{"formula": "wurtzite AlN", "case": "oxygen-titanium pair (ON–TiAl), charge 0, spin 1, about Cs symmetry, nucleus: Al with 4 N at 1.85 to 1.90 Å, 3.19 Å from the atom with the most spin", "xc": "r2SCAN on HSE06 geometries", "remark": "the isotropic part lacks core polarization", "isotropic ²⁷Al hyperfine coupling a [MHz]": 3.94, "axial ²⁷Al hyperfine coupling b (A∥ = a + 2b) [MHz]": -0.41}
{"formula": "alpha-Al2O3", "sg": "R-3c", "case": "carbon-magnesium pair (CO–MgAl), charge 0, spin 1/2, about C1 symmetry, nucleus: Al with 5 O at 1.87 to 1.98 Å and 1 C at 1.94 Å, 1.94 Å from the atom with the most spin", "xc": "PBEsol on HSE06 geometries", "remark": "the isotropic part lacks core polarization", "isotropic ²⁷Al hyperfine coupling a [MHz]": -33.7, "axial ²⁷Al hyperfine coupling b (A∥ = a + 2b) [MHz]": -0.39}